r2SCAN+SOC predicts that Ca1 Ir2 Zr1 (110) [P4/mmm, #123] (6.8 Å slab) has a workfunction of 3.77 eV.
hybrid DFT (HSE06) predicts that Ni substituting for Zn (8-fold site) in Ca2Zn3Ga4Sn [C222] (1 in 9) has a mean density of states in a window of roughly ±0.4 eV centred on EF of 0.220 states/eV per atom.